Q: What does rev-vdW-DF2//r²SCAN+rVV10 give for the reaction O(surface) + Br2(g) → 2 Br(surface) + 1/2 O2(g) on initially bare wurtzite ZnO(10$\bar{1}$0) after substituting 2 Br for each of 1.5 O per nm² (1.34 nm^2 surface supercell) (remark: not checked against measurements)?
A: The mean reaction energy (from zero up to this coverage) is -0.97 eV.

Q: What does rev-vdW-DF2//r²SCAN+rVV10 give for the reaction O(surface) + 2 HCl(g) → 2 Cl(surface) + H2O(g) on initially clean amorphous InGaZnO$_{4}$ with 7.7 O atoms per nm² each replaced by 2 Cl (1.16 nm^2 surface supercell) (remark: not checked against measurements; a rebuilt layer, which a real surface needn't reach; one patch of a glass that a learned potential made)?
A: The mean reaction energy (from zero up to this coverage) is -1.70 eV and the mean reaction energy (from 6.0 per nm² up to this coverage) is -1.08 eV.

Q: What does r²SCAN+rVV10 give for the reaction HF(g) → HF(surface, split or whole) on rearranged F-containing amorphous Al$_{2}$O$_{3}$ after adsorption of 3.6 HF/nm² (1.11 nm^2 surface supercell) (remark: not checked against measurements; a rebuilt layer, which a real surface needn't reach; one patch of a glass that a learned potential made)?
A: The mean reaction energy (from zero up to this coverage) is -1.48 eV and the mean reaction energy (from 1.8 per nm² up to this coverage) is -1.34 eV.

Task: estimate the rev-vdW-DF2//r²SCAN+rVV10 result for the reaction 1/2 N2(g) → N(surface) on initially bare Al(110), after adsorbing 6.7 N per nm² (0.90 nm² cell) (remark: r2SCAN+rVV10 missed its lab check; a rebuilt layer, which a real surface needn't reach).
Answer: mean reaction energy (from zero up to this coverage) -1.79 eV and mean reaction energy (from 4.4 per nm² up to this coverage) -2.12 eV

Task: estimate the HSE06//r²SCAN+rVV10 result for the reaction HBr(g) → HBr(surface, split or whole) on initially bare a-HfO$_{2}$ with 7.5 HBr adsorbed per nm² (1.20 nm^2 surface supercell) (remark: not checked against measurements; a rebuilt layer, which a real surface needn't reach; one patch of a glass that a learned potential made).
Answer: mean reaction energy (from zero up to this coverage) -1.08 eV and mean reaction energy (from 5.0 per nm² up to this coverage) -0.58 eV

Q: What does HSE06//r²SCAN+rVV10 give for the reaction 1/2 H2(g) → H(surface) on H-saturated Si(110) (one H bonded to each top Si atom) after 3.2 H per nm² has been adsorbed (1.25 nm^2 surface supercell) (remark: r2SCAN+rVV10 missed its lab check on metals; a rebuilt layer, which a real surface needn't reach)?
A: The mean reaction energy (from zero up to this coverage) is 0.09 eV and the mean reaction energy (from 1.6 per nm² up to this coverage) is -0.02 eV.

Task: estimate the r²SCAN+rVV10 result for the reaction S(g) → S(surface) on initially bare Cu(111), after adsorbing 13.7 S per nm² (0.66 nm² cell) (remark: this method missed its lab check; a rebuilt layer, which a real surface needn't reach).
Answer: mean reaction energy (from zero up to this coverage) -4.06 eV

Task: estimate the RPBE//r²SCAN+rVV10 result for the reaction N(surface) + 3 HCl(g) → 3 Cl(surface) + NH3(g) on (10$\bar{1}$0) face of beta-Si$_{3}$N$_{4}$, initially unpassivated, after 3.0 N per square nanometer are each substituted with 3 Cl (1.32 nm^2 surface supercell) (remark: not checked against measurements; a rebuilt layer, which a real surface needn't reach; this coverage is unstable against its neighbours, or a lower structure was missed).
Answer: mean reaction energy (from zero up to this coverage) -3.88 eV and mean reaction energy (from 2.3 per nm² up to this coverage) -4.20 eV

Q: What does r²SCAN+rVV10 give for the reaction O(surface) + 2 HF(g) → 2 F(surface) + H2O(g) on rearranged form of fluorinated rutile TiO2(110), with terminal F and bridging F, after replacing 3.5 O per nm² by 2 F each (1.15 nm^2 surface supercell) (remark: not checked against measurements; a rebuilt layer, which a real surface needn't reach; sensitive to the slab's thickness)?
A: The mean reaction energy (from zero up to this coverage) is -0.98 eV and the mean reaction energy (from 2.6 per nm² up to this coverage) is -1.00 eV.

Q: What does RPBE//r²SCAN+rVV10 give for the reaction F(g) → F(surface) on F adsorbed on clean AlN(10$\bar{1}$0), coverage 19.4 nm⁻² (0.93 nm^2 surface supercell) (remark: not checked against measurements; a rebuilt layer, which a real surface needn't reach)?
A: The mean reaction energy (from zero up to this coverage) is -4.40 eV.

Task: estimate the HSE06//r²SCAN+rVV10 result for the reaction O(surface) + 2 HBr(g) → 2 Br(surface) + H2O(g) on rearranged form of bare β-Ga2O3(010), after replacing 0.7 O per nm² by 2 Br each (1.37 nm² cell) (remark: not checked against measurements; a rebuilt layer, which a real surface needn't reach).
Answer: mean reaction energy (from zero up to this coverage) -3.11 eV

Q: What does rev-vdW-DF2//r²SCAN+rVV10 give for the reaction 1/2 H2(g) → H(surface) on initially bare NiSi(010) surface (Pnma, shortest axis b) at an adsorbed H coverage of 10.6 nm⁻² (1.13 nm^2 surface supercell) (remark: not checked against measurements; a rebuilt layer, which a real surface needn't reach; the starting surface has a lower form)?
A: The mean reaction energy (from zero up to this coverage) is -0.34 eV and the mean reaction energy (from 7.1 per nm² up to this coverage) is -0.19 eV.